Simulation summary

amorphous InGaZnO4 (cooled at 270 K/ps), O atom (bonded to 2 Ga and 1 Zn at 1.83 to 1.92 Å), defect-free, quenched sample 8 / r²SCAN with semicore states (remark: such values missed their lab check; a learned potential made the glass) / ¹⁷O quadrupole coupling constant (C_Q) 4.62 MHz